First-principles data

Q: What does DFT-PBEsol give for K on a lattice site (K_{C}) in diamond (C) (q = +1, spin state 2S = 2) (remark: from a small supercell, whose images affect the defect strongly; rough, as it relaxed to another structure than r2SCAN's; that move may be an artifact of one k-point; rough, as its distortion may be an artifact of one k-point)?
A: The distance between K and its 2 nearest C neighbours is 1.88 Å, the stretching force constant between potassium and each of its 2 nearest carbon atoms is 16.5 eV/Å², the d(K–C) for the 3rd nearest C atom is 2.10 Å, the k_stretch(K–C) for the 3rd nearest C is 11.9 eV/Å², the K–C distance (4th nearest C atom) is 2.11 Å and the K–C stretching force constant for the 4th nearest C atom is 13.1 eV/Å².

Q: What does DFT-r2SCAN give for an O atom (bonded to 3 In and 1 Zn; 3.09 Å from the defect) at an O vacancy holding one H (charge -1; as H on metal; the missing O was bonded to 2 In and 1 Zn; nearest metals Ga at 1.1 Å, Zn at 1.8 Å, Zn at 2.0 Å, In at 3.3 Å and Zn at 3.4 Å) in amorphous oxide with a metal composition of In:Ga:Zn = 3:1:1 (remark: such values missed their lab check; a learned potential made the glass; it may ionize in a larger cell; metals trap two of the electrons, and in HSE06 such forms are almost never as stable as charge +1)?
A: The ¹⁷O NMR quadrupolar coupling parameter C_Q is 3.21 MHz and the electric field gradient asymmetry parameter is 0.32.

Q: What does HISS give for defect complex of an oxygen vacancy and an added fluorine atom near the a-Al2O3/a-InGaZn4O7 heterointerface (5.2 Å from interface 1 on the amorphous Al2O3 side) (remark: one site in one model; a nearby site is lower; a lower state of another sort isn't counted; includes a wider rearrangement of the stack; a lower structure may be missing; not checked against measurements)?
A: The passivation reaction energy referenced to F2 molecules, with the Fermi level at mid-gap of amorphous InGaZn4O7 (negative = exothermic) is -3.07 eV and the passivation reaction energy with HF as source and 1/2 H2 as by-product, E_F at mid-gap of amorphous InGaZn4O7 (negative if exothermic) is -0.03 eV.

Q: What does B2GP-PLYP-D3(BJ)//ωB97X-D3(BJ) give for gaseous WCl(OH) (name: chloro(hydroxo)tungsten) (remark: not checked against measurements; a ground state's spin is unsure)?
A: The ionization energy without geometry relaxation is 7.56 eV, the IE_ad is 7.52 eV, the vertical electron affinity EA_v is 0.56 eV and the adiabatic electron affinity E_ea is 1.12 eV.

Task: estimate the DFT-r2SCAN result for an O atom (bonded to 1 In and 3 Zn; 4.00 Å from the defect) at an O vacancy holding one H (charge +1; as H on metal; the missing O was bonded to 1 Ga and 2 Zn; nearest metals Ga at 1.7 Å, Zn at 2.2 Å, Zn at 2.3 Å, Ga at 3.2 Å and Ga at 3.4 Å) in amorphous form of InGaZnO4 (remark: such values missed their lab check; a learned potential made the glass).
Answer: ¹⁷O NMR quadrupolar coupling parameter C_Q -2.54 MHz and electric field gradient asymmetry parameter 0.35

Q: What does LAK on r2SCAN geometries give for In-doped Si3Ge (P-4m2, 2.08% of Ge sites substituted, 2.5×10²⁰ cm⁻³) (neutral dopants arranged periodically in an ordered alloy, fixed undoped r2SCAN cell, without spin-orbit interaction) (remark: the same calculation in HSE06 missed its lab check)?
A: The Drude optical mass parallel to c for the rigid valence bands of the undoped host with the same number of holes is 0.330 m0 and the optical mass for E ⊥ c in the rigid-band model of the undoped crystal at matched hole density is 0.332 m0.

Task: estimate the r2SCAN+rVV10 result for dimethylbis(methylcyclopentadienyl)hafnium adsorbed on a full inhibitor layer of aniline (bound by aniline + OH* → C6H6N* + H2O; 4.2 per nm²) on a-HfO2 slab with 6.7 surface OH per nm² (slab cell with a surface area of 1.19 nm²) (remark: crowded by its periodic images; one patch of a glass that a learned potential made).
Answer: shortest hydrogen–carbon distance, from the molecule to an inhibitor 2.51 Å, z-position of the precursor Hf relative to the top heavy atom of the undisturbed layer 1.8 Å and Q_Bader(adsorbate) -0.01 e

Task: estimate the detailed balance with unit sticking on optB88-vdW//rev-vdW-DF2 result for ZnF2* on W(110) (remark: the same calculation in rev-vdW-DF2 missed its lab check on binding energies; an adsorbate has partly split; some starts fell apart, so it may be short-lived).
Answer: log10 k_des (s⁻¹) at 200 °C -13.8, log10 k_des (s⁻¹) at 300 °C -8.9 and log10 k_des (s⁻¹) at 400 °C -5.4

Task: estimate the optB88-vdW//rev-vdW-DF2 result for the reaction RuH2(PF3)4(g) + 18 Al(CH3CH(CH2)CH3)3(g) → RuAl6(s) + 12 Al(CH3CH(CH2)CH3)2F(g) + 8 CH3CH(CH3)CH3(g) + 22 CH3C(CH2)CH3(g) + 2 H2(g) + 4 PH3(g) (remark: this method missed its lab check, putting depositions too far uphill).
Answer: ΔE_el for the reaction -0.90 eV, reaction free energy at 200 °C with each gas at 1 bar -25.73 eV, reaction free energy at 300 °C with each gas at 1 bar -30.40 eV and reaction free energy at 400 °C with each gas at 1 bar -35.02 eV

Task: estimate the DFT-HSE06 result for tetragonal LuCu2Si2 (I4/mmm) (structure optimized with r2SCAN).
Answer: ρλ along the a axis at constant λ 18.2 ×10⁻¹⁶ Ω m², c-axis ρ₀λ figure of merit in the constant-mean-free-path approximation 18.9 ×10⁻¹⁶ Ω m² and resistivity × mean free path (constant MFP, based on direction-averaged conductivity) 18.4 ×10⁻¹⁶ Ω m²

Q: What does ωB97M-V//ωB97X-D3(BJ) give for the gas-phase reaction RhOF⁻ → RhO + F⁻ (remark: not checked against measurements)?
A: The dissociation energy at 0 K is 3.47 eV.

Task: estimate the rev-vdW-DF2 result for Si on S's site in free-standing monolayer 2H-WS2.
Answer: thermodynamically stable charge state with the Fermi level at mid-gap -1 e

Task: estimate the r2SCAN+rVV10 result for the reaction C6H11* + H2O → C6H12O + H* at a full inhibitor layer of 3-hexyne (bound by hexyne + H* → C6H11*; 3.0 per nm²) on hydroxylated monoclinic ZrO2(-111), with 4.5 bridging OH per nm² (1.33 nm² cell) (remark: this method missed its lab check on layers' densities and losses; a higher saddle may lie on the way).
Answer: barrier height measured from the adsorbed state 2.74 eV and apparent activation energy relative to the separated reactants 1.49 eV

Task: estimate the HSE06+rVV10 on r2SCAN+rVV10 geometries result for W adatom on freestanding perfect graphene, biaxially stretched by 6% (remark: not checked against measurements; assumes that the spin changes freely).
Answer: permeation barrier across the sheet, referenced to the landing site 1.70 eV

Q: What does ωB97M-V/SMD//B3LYP-D4 give for the second transition state in the aqueous oxidation of the Si-Si bond of SiH2(OH)-SiH2CH3 (a cluster model of carbon-doped silicon) by peracetic acid (3 further explicit waters, etchant at 1 mol/L, multistep oxidation; at this point: 2 H transfers)?
A: The bond order (Wiberg) of the Si–Si linkage to the departing fragment is 0.95, the net atomic charge of the silicon centre from intrinsic atomic orbitals is 0.82 e and the IAO charge on the leaving Si is 0.58 e.

Task: estimate the DD-RSH-CAM result for an O interstitial (O_{i}) in rhombohedral Sb2Te3 (R-3m) (remark: a lower state may be missing; a further charge may be stable; a charge may not be stable; this method missed its lab check).
Answer: max. stable charge state q 0.00 e and lower end of the stable charge-state range -2 e

Q: What does PBE0-D3(BJ) give for gaseous MnF2?
A: The d(Mn-F), centre to ligand is 1.787 Å, the central Mn atomic charge from intrinsic atomic orbitals is 1.43 e and the net atomic charge of the central manganese atom by Bader partitioning is 1.50 e.

Q: What does r2SCAN + transition-state theory with r2SCAN vibrations give for the Ni vacancy on Al-terminated D513 Ni2Al3(10-10) (bulk-truncated surface, most stable termination) (remark: this method missed its lab check on pure metals' adatoms; its lowest form is Al vacancy plus Al on Ni's site; a lower path may exist)?
A: The log10 of the defect diffusion coefficient in cm²/s at 300 °C perpendicular to [010] is -24.1, the base-10 logarithm of the surface mass-transport coefficient δD in cm³ s⁻¹ across [010] at 100 °C, stoichiometric material is -48.1, the base-10 logarithm of the surface mass-transport coefficient δD in cm³ s⁻¹ across [010] at 300 °C, stoichiometric material is -34.1 and the base-10 logarithm of the surface mass-transport coefficient δD in cm³ s⁻¹ across [010] at 400 °C, stoichiometric material is -30.2.

Task: estimate the PBE0-D3(BJ)//ωB97X-D3(BJ) result for the gas-phase dissociative electron attachment e⁻ + B(GeH3)Cl2 → BCl2⁻ + GeH3 (remark: not checked against measurements).
Answer: thermochemical threshold E_th(0 K) 2.21 eV

Task: estimate the r2SCAN-D4//ωB97X-D3(BJ) result for the gas-phase dissociation GeH3(NMe2) → GeH3 + NMe2 (remark: not checked against measurements).
Answer: BDE at 0 K 2.72 eV

Task: estimate the DFT-PBEsol result for monoclinic P21/c ZrO2 co-doped with Y (12.5%) and Ta (12.5%) on the cation sublattice (no applied stress, one SQS realization with cell contents Zr24Y4Ta4O64) (remark: not checked against measurements).
Answer: ε_∞ (mean) 5.28

Task: estimate the PBEsol on r2SCAN geometries result for dissolved Na in TiAl3 (I4/mmm) (rich limits set by the pure elements or spontaneous vacancies, ignoring other compounds) (remark: the same calculation in r2SCAN missed its lab check; this route is in doubt).
Answer: activation energy for Al-vacancy-mediated diffusion at equilibrium under Ti-rich conditions, referenced to the most stable site 2.91 eV and equilibrium activation energy for diffusion by the Al vacancy mechanism, relative to its most stable site (Al-rich limit) 4.80 eV

Q: What does DFT-PBEsol give for wurtzite AlN with Si on 8.33% of the cation sites and C on 8.33% of the anion sites (stress-free, one quasi-random Al44Si4C4N44 cell, single domain) (remark: not checked against measurements)?
A: The 33 component of the piezoelectric stress tensor e is 1.62 C/m², the 31 component of the piezoelectric stress tensor e is -0.63 C/m², the 15 component of the piezoelectric stress tensor e is -0.32 C/m² and the clamped-film piezoelectric coefficient e31,f is -1.12 C/m².

Q: What does DFT-r2SCAN give for an O atom (bonded to 2 In and 2 Ga; 2.61 Å from the defect) at an O vacancy holding one H (charge +1; as H on metal; the missing O was bonded to 3 In and 1 Ga; nearest metals In at 1.9 Å, In at 2.5 Å, In at 2.6 Å, Ga at 2.7 Å and Zn at 3.0 Å) in amorphous oxide with a metal composition of In:Ga:Zn = 1:2:1 (remark: such values missed their lab check; a learned potential made the glass; includes a lasting rearrangement of the glass)?
A: The ¹⁷O NMR quadrupolar coupling parameter C_Q is -1.15 MHz and the electric field gradient asymmetry parameter is 0.62.

Q: What does r2SCAN with a full core hole give for an O atom (of a hydroxyl; neighbours Ga at 1.91 Å (which has 4 O), Ga at 1.95 Å (4 O); H at 0.993 Å; 0.99 Å from the defect) at interstitial H (charge +1; as a hydroxyl; nearest metals Ga at 2.4 Å, Ga at 2.5 Å, Ga at 2.5 Å, Ga at 2.7 Å and In at 3.2 Å) in amorphous oxide with a metal composition of In:Ga:Zn = 1:3:2 (remark: such values missed their lab check; a learned potential made the glass)?
A: The O K-edge absorption onset shift relative to the same atom without the defect is 1.92 eV and the shift of the intensity-weighted mean energy of the O K-edge absorption vs. the same atom with the defect absent is 0.96 eV.

Task: estimate the r2SCAN + spin-orbit coupling result for CrB-type ZrAl (Cmcm) (remark: not checked against measurements).
Answer: squared Drude plasma frequency (ħω_p)² along a 36.6 eV², bb component of the squared intraband plasma frequency, (ħω_p,bb)² 11.0 eV² and square of the intraband plasma energy along the c axis 12.4 eV²

Q: What does r2SCAN+rVV10 give for adsorbed NH3 on bare Ag(111) (non-dissociative adsorption, θ = 0.87 nm⁻²) (remark: this method missed its lab check)?
A: The E_slab+ads − E_slab − E_ads,free is -0.59 eV.

Task: estimate the transition-state theory on optB88-vdW//r2SCAN+rVV10 result for the reaction NH2* + imidazole → N2C3H3* + NH3 on amorphous Si3N4 with surface densities of 4.3 NH2 and 4.3 NH per nm² (cell footprint 1.16 nm², gas pressure set to 10 Pa) (remark: r2SCAN+rVV10 missed its lab check on sticking probabilities; its edge-sharing tetrahedra may be unusually reactive; one patch of a glass that a learned potential made; other bonds change too; the slab has a lower form; with estimated vibrations).
Answer: log10 of the site-normalized net reaction rate in s⁻¹ at 150 °C, with competing channels neglected -9.3, log10 of the site-normalized net reaction rate in s⁻¹ at 250 °C, with competing channels neglected -7.7, log10 of the site-normalized net reaction rate in s⁻¹ at 350 °C, with competing channels neglected -6.5 and log10 of the site-normalized net reaction rate in s⁻¹ at 450 °C, with competing channels neglected -5.7

Task: estimate the rev-vdW-DF2 result for a bilayer of WSSe (Se-W-S from the bottom) on MoSSe (Se-Mo-S from the bottom) in AbA CaC stacking (sites labeled bottom to top, uppercase for anions and lowercase for cations, strained to the same lattice parameter) (remark: not checked against measurements).
Answer: calculated E_g 0.80 eV

Q: What does B3LYP-D4/C-PCM with 12 explicit outer waters give for [Hg(H2O)6]²⁺(aq) (six-coordinate octahedral, total spin 0)?
A: The average Hg–OH₂ bond length is 2.422 Å, the mean H-bond count with outer waters (solute as donor) is 11 and the ⟨n_HB⟩ accepted from outer-shell waters is 3.5.

Task: estimate the r2SCAN on r2SCAN+rVV10 geometries result for a surface O atom (bonded to Si, and to Hf of the adsorbate; level with the adsorbate-free surface's top heavy atom) beside the adsorbed product of the step O-H* + HfCl4 → O-HfCl3* + HCl on Si(100)-(2×1), with one OH and one H on each dimer, and every OH on the same side of the row (coverage 0.85 per nm²) (remark: the product may have lower forms).
Answer: net Bader charge of the oxygen atom in the ground state -1.44 e and Bader charge on O in the core-hole state, including the charge of the hole -0.85 e

Q: What does PBE0-D3(BJ)/SMD//B3LYP-D4 with 12 explicit outer waters give for the aqueous equilibrium [In(H2O)6]³⁺ + C4H2O4²⁻ ⇌ [In(C4H3O4)(OH)(H2O)4]⁺ + H2O (ligand, in any protonation state: maleate) (remark: the same calculation in ωB97M-V/SMD missed its lab check; the method's mean absolute error on like measurements is 2.2 log units)?
A: The log₁₀ K_bind (25 °C) is 5.8.